Computed values

Compound & Case & Functional & Remark & Result \\
\hline
a-In-Zn-O (cation ratio In:Zn = 1:2) & Zn atom (bonded to 4 O at 1.95 to 2.03 Å) (the higher in coupling of 2 such), defect-free quenched configuration #6 & HSE06 on r2SCAN geometries & such values missed their lab check; a learned potential made the glass & quadrupole coupling C_Q of ⁶⁷Zn 15.9 MHz \\
Si$_{4}$O$_{5}$N$_{2}$/Si(001) interface with a nearby oxygen vacancy & 1.9 Å into the amorphous Si4O5N2 from interface 1, total charge 0, reaction: Si-Si + HF → Si-F + H-Si & DFT-HSE06 & one path at one site in one model; not checked against measurements & energy of the initial state relative to the neutral site alone and HF in the gas 0.52 eV; energy of the transition state relative to the neutral site alone and HF in the gas 1.27 eV; energy of the final state relative to the neutral site alone and HF in the gas -1.00 eV \\
clean W(110) single-crystal surface & ordered monolayer of the alcohol C10H5F17O (R-OH → RO* + ½ H2, R = 1H,1H,2H,2H-perfluorodecyl), molecules packed at 2.83 per nm², 1 to a cell & rev-vdW-DF2 & this kind of calculation missed its lab check; such changes were mostly too negative & change in work function on coating -0.77 eV \\
OH-terminated monoclinic HfO$_{2}$(001) (7.6 bridging OH nm⁻²) & band of the O-H stretch of weakly hydrogen-bonded OH bonded to two Hf (one mode per cell) at the reacting site before the step O-H* + O-HfCl3* → (O)2HfCl2* + HCl (earlier: HfCl4 binds at O-H and loses Cl as HCl; one surface proton had also moved), in-plane cell area of 1.1 nm² & DFT-PBEsol & - & mean length of the stretching bonds 0.978 Å \\
polar orthorhombic (Pca21) HfO2 with Ti on 12.5% of the cation sites & (001) film at +2% biaxial strain, one quasi-random Hf28Ti4O64 cell, uniform polarization reversal with oxygen crossing the cation planes, through Pbcm & DFT (LDA) & not checked against measurements & switching barrier 139.6 meV per formula unit; energy of the reversed state relative to the start, with the dopants left in place 0.5 meV per formula unit; spontaneous polarization (half the charge switched along c) 73.1 μC/cm² \\
bare Si0.5Ge0.5(100), with buckled dimers (p(2×2)) & C atom (bonded to 3 H and Si; one of 3 alike) of intact adsorbed SiMe3(NMe2), coverage 0.82 per nm² & r2SCAN ΔSCF on r2SCAN+rVV10 geometries & not checked against measurements; one random arrangement of the alloy & core-level C 1s binding-energy shift (relative to C bonded to 3 H and Si in gaseous SiMe3(NMe2)) -0.04 eV; initial-state part of the C 1s shift (relative to C bonded to 3 H and Si in gaseous SiMe3(NMe2)) 1.61 eV; final-state (screening) part of the C 1s shift (relative to C bonded to 3 H and Si in gaseous SiMe3(NMe2)) -1.65 eV \\
Si vacancy near the SiO$_{2}$/SiC (4H) interface on the polar faces, structure model 4 & 1.3 Å into the 4H-SiC from interface 2, the C face, (000-1), of 4H-SiC against SiO2, at a site bonded to 4 C, Fermi level at the VBM of 4H-SiC, against Si & DFT-HSE06 & one site in one model; the defect moves or rebonds away from this site; includes a wider rearrangement of the stack; not converged with the cell's size; not checked against measurements & formation energy (charge +1) 1.45 eV \\
perovskite modification of GdScO$_{3}$ & film orientation: (111), biaxial strain: +2%, SG: P21/c, axes: pseudocubic a ≤ b ≤ c, T: 0 K, single domain, constant strain & DFT-PBEsol & not checked against measurements & permittivity between fields of ±1 MV/cm (normal to the film) 27.6; polarization induced by 1 MV/cm (normal to the film) 2.35 μC/cm²; energy density stored at 1 MV/cm (normal to the film) 1.18 J/cm³ \\